Calculated properties

| Crystal | Space group | Case | Functional | Result |
|---|---|---|---|---|
| MnWP2 | P63/mmc | - | DFT-PBEsol | density of states within about 0.2 eV of the Fermi level 0.498 states/eV per atom; shear modulus (Hill average) 136.8 GPa; Young's modulus (Hill average) 337.1 GPa; elastic constant C11 330.3 GPa; elastic constant C12 116.0 GPa; elastic constant C13 157.0 GPa |
| Mn2RuAuSb2 | P-4m2 | - | DFT (LDA) | net magnetic moment 1.2 μB per atom |
| Ni3PtS6 | #148 | R-3 order with 12% unlike pairs | DFT-PBEsol | density of states within about 0.4 eV of the Fermi level 0.563 states/eV per atom; energy relative to the R3 order 8.704 meV/atom |
| Mo3Ta2V2 | #12 | - | DFT-r2SCAN | mean distance from the Ta site to its 8 nearest neighbours 2.763 Å |